| Crystal | Method | Remark | Result |
|---|---|---|---|
| bilayer of PdSeO3 | r2SCAN+rVV10 | - | energy per unit area required to separate the layers 0.404 J/m²; shear-mode force constant per unit area 40.4 GPa/nm; z_min(upper-layer nuclei) − z_max(lower-layer nuclei) 2.09 Å |
| HgCdTe2 (100) [zincblende (110)]/Sr3SiO5 (101) interface | r2SCAN+rVV10 with HSE06 band edges | - | valence band discontinuity ΔEv (positive if higher in HgCdTe2) 1.95 eV; conduction band discontinuity ΔEc (positive if higher in HgCdTe2) -3.23 eV |
| Te3SeO8 (001) with an Au (111) overlayer | r2SCAN+rVV10 | this method failed a lab check: work of separation | work per unit area to separate the interface into two free surfaces 0.396 J/m² |
| cubic CdS (110) with an AgInS2 (110) overlayer | r2SCAN+rVV10 | - | work per unit area to separate the interface into two free surfaces 1.08 J/m²; minimum interfacial distance 2.50 Å; interfacial dipole energy 0.278 eV |